DFT results

* SnGeO4 (Cmmm), (010) surface, 13.3 Å film: DFT (LDA) (remark: doubtful: it includes the strain energy of another functional's geometry) surface formation energy 1.3 J/m2